crystal	case	theory	remark	shortest bond length Cu-Cu [Å]	longest bond length Cu-Cu [Å]	bond length Cu-O (to the adsorbate) [Å]
bare Cu(111) surface	surface Cu atom (bonded to 9 Cu, and to O of the adsorbate; 0.1 Å above the adsorbate-free surface's top heavy atom) beside intact adsorbed POCl3, coverage 1.14 per nm²	r²SCAN+rVV10	at best metastable, as a reacted form is lower	2.54	2.55	2.20